Computed values

Task: estimate the r²SCAN with HSE06 band edges result for N substituting for O in BiO11Sr2V3 (P-1, no. 2) (on the 2i (0.47, 0.66, 0.41) site).
Answer: no. of unpaired electrons for defect charge +3 0.00, no. of unpaired electrons for defect charge +2 1, no. of unpaired electrons for defect charge +1 0.00 and no. of unpaired electrons for defect charge -1 0.00

Q: What does r²SCAN+rVV10 with HSE06 band edges give for Sn substituting for In in Al2InSb3 (Cc, no. 9)?
A: The ZPL energy for hole capture by the 0 charge state is 1.22 eV, the lattice reorganization energy λ (h⁺ capture, initial q = 0) is 0.13 eV, the average vibrational quantum for hole capture by a center of charge 0 is 22 meV, the Huang–Rhys factor (lower bound) for hole capture in the 0 charge state is 5.7, the classical hole capture barrier from the configuration coordinate diagram (initial charge 0) is 2.38 eV and the photoluminescence peak energy for radiative recombination of a valence-band hole with the defect in charge state 0 is 1.09 eV.